First-principles data

When the gas-phase dissociative ionization e⁻ + AsH2(NHMe) → AsH(NHMe) + H⁺ + 2 e⁻ is calculated with r²SCAN-D4//ωB97X-D3(BJ) (remark: not checked against measurements), the thermochemical threshold at 0 K is 16.39 eV.